1. wurtzite GaN (P63mc), interstitial F, charge 0, spin 1/2, about Cs symmetry, nucleus: Ga with 4 N at 1.88 to 1.95 Å, 1.88 Å from the atom with the most spin: r²SCAN on HSE06 geometries (remark: this charge is never the stable one; the isotropic part lacks core polarization; in a test radical the isotropic part was over 25% off the all-electron value) gallium-69 contact hyperfine constant -108 MHz, ⁶⁹Ga anisotropic hyperfine parameter b (A∥ = a + 2b) 1.77 MHz
2. InGaZnO4 (P2/m), Tc on Ga's site, Ga and Zn ordered in rows, charge +3, spin 1/2, about Cs symmetry, nucleus: Ga with 4 O at 1.84 to 1.91 Å, 3.3 Å from the atom with the most spin: r²SCAN on HSE06 geometries (remark: the isotropic part lacks core polarization; in a test radical the isotropic part was over 25% off the all-electron value) gallium-69 contact hyperfine constant 47.0 MHz, ⁶⁹Ga anisotropic hyperfine parameter b (A∥ = a + 2b) 2.64 MHz
3. beta-Ga2O3 (C2/m), Cr on Ga's site, charge +1, spin 1, on the Ga site with 6 O at a mean 2.00 Å, about Cs symmetry, nucleus: Ga with 4 O at 1.83 to 1.89 Å, 3.44 Å from the atom with the most spin, mean of 2 alike: DD-PBE0 on HSE06 geometries (remark: the isotropic part lacks core polarization) gallium-69 contact hyperfine constant 4.43 MHz, ⁶⁹Ga anisotropic hyperfine parameter b (A∥ = a + 2b) 0.62 MHz